Computed values

When Zr on Hf's site next to Zr on Hf's site in HfO2 [Pca21] (charge -1, spin 1/2, about C1 symmetry, nucleus: Hf with 7 O at 2.06 to 2.23 Å, 3.51 Å from the atom with the most spin) is calculated with r2SCAN on HSE06 geometries (remark: hardly checked against measurements for such a metal; the electron may be partly the host's own; the isotropic part lacks core polarization), the isotropic ¹⁷⁷Hf hyperfine coupling a is 25.1 MHz and the axial ¹⁷⁷Hf hyperfine coupling b (A∥ = a + 2b) is -0.69 MHz.